Task: estimate the DFT (r2SCAN) result for amorphous SiO2/HfO2 with an oxide layer of 75% Zr and 25% Ba (remark: a learned potential made the glass).
Answer: added thickness 2.76 Å and energy per cation from its crystalline oxide -0.179 eV

Task: estimate the r2SCAN+rVV10 result for Fm-3m Ni(111) on P63/mmc LiNbO2(0001) (remark: this method failed a lab check: work of separation).
Answer: work of separation 0.983 J/m²

Q: What does r2SCAN+rVV10 give for tetragonal Sr2Nb5O9(001) with a cubic Pd13Te3(100) overlayer?
A: The work of separation is 1.56 J/m², the shortest distance across is 2.17 Å and the contact potential is 2.98 eV.

Q: What does DFT (r2SCAN) give for BaO6Te2 in Cmcm?
A: The work of adhesion to Ag(001) by r2SCAN is 0.08 J/m², the energy of the interface with Ag(001) by r2SCAN is 1.62 J/m² and the wetting ratio with Ag(001) by r2SCAN is 0.04.